According to r2SCAN, an In atom (bonded to 6 O; 3.68 Å from the defect) at interstitial H (charge -1; as H on metal; nearest metals In at 1.8 Å, Zn at 2.0 Å, Zn at 2.4 Å, Zn at 2.5 Å and In at 3.2 Å) in low-density a-InGaZnO₄ (ρ = 5.24 g/cm³) (remark: not checked against measurements; a learned potential made the glass; usually not the lowest form at this charge; without the cell's charged background, about 0.2 eV higher per unit of positive charge; with the core hole its sign may differ) has an In 1s BE shift (initial state only) vs. mean In BE of the defect-free film of -0.29 eV and a change in the atom's initial-state In 1s binding energy on introducing the defect of -0.24 eV.